Calculated properties

Compound & Symmetry & Functional & Result \\
\hline
Sn4SSeTe2 & R-3m & DFT (LDA) & elastic constant C$_{44}$ 53.94 GPa; VRH Poisson's ratio 0.242; longitudinal acoustic velocity (polycrystalline average) 3.959 km s⁻¹; v$_t$ (polycrystal) 2.310 km s⁻¹; Debye temperature derived from elastic moduli 253.5 K \\
TlAlPAs & P3m1 & MACE-MPA-0 (machine-learned potential) & elastic constant C$_{44}$ 18.95 GPa; VRH Poisson's ratio 0.332; longitudinal acoustic velocity (polycrystalline average) 4.134 km s⁻¹; v$_t$ (polycrystal) 2.074 km s⁻¹; Debye temperature derived from elastic moduli 235.3 K \\
ordered Cd$_{0.8}$Zn$_{0.2}$S & #119 & Stillinger-Weber (force field) & elastic constant C$_{44}$ 37.37 GPa; VRH Poisson's ratio 0.262; longitudinal acoustic velocity (polycrystalline average) 4.934 km s⁻¹; v$_t$ (polycrystal) 2.802 km s⁻¹; Debye temperature derived from elastic moduli 322.8 K \\
LiCdAs & #186 & DFT (PBEsol) & elastic constant C$_{44}$ 21.19 GPa; VRH Poisson's ratio 0.296; longitudinal acoustic velocity (polycrystalline average) 3.929 km s⁻¹; v$_t$ (polycrystal) 2.114 km s⁻¹; Debye temperature derived from elastic moduli 259.5 K \\
Be$_2$Zn$_3$S$_4$Se & #119 & PET-MAD-S 1.6 (machine-learned potential) & elastic constant C$_{44}$ 58.10 GPa; VRH Poisson's ratio 0.268; longitudinal acoustic velocity (polycrystalline average) 5.963 km s⁻¹; v$_t$ (polycrystal) 3.359 km s⁻¹; Debye temperature derived from elastic moduli 424.4 K \\
WMo$_2$S$_5$Te & #156 & rVV10 & elastic constant C$_{44}$ 15.24 GPa; VRH Poisson's ratio 0.238 \\
Ti$_3$Mo$_3$IrCu & #146 & PET-MAD-S 1.6 (machine-learned potential) & elastic constant C$_{44}$ 95.27 GPa; VRH Poisson's ratio 0.304; longitudinal acoustic velocity (polycrystalline average) 5.553 km s⁻¹; v$_t$ (polycrystal) 2.944 km s⁻¹; Debye temperature derived from elastic moduli 397.1 K \\
Cs2SnBr4I2 & I4/mmm & PET-OMat-S+D3(BJ) (machine-learned potential) & elastic constant C$_{44}$ 8.09 GPa; VRH Poisson's ratio 0.296; longitudinal acoustic velocity (polycrystalline average) 2.097 km s⁻¹; v$_t$ (polycrystal) 1.128 km s⁻¹; Debye temperature derived from elastic moduli 110.5 K \\